First-principles data

formula, space group, functional, remark, strongest infrared line between 770 and 1250 cm⁻¹ [cm⁻¹]
BaSO4, Pnma, r2SCAN, with a line 98% as strong at 1170 cm⁻¹, 1064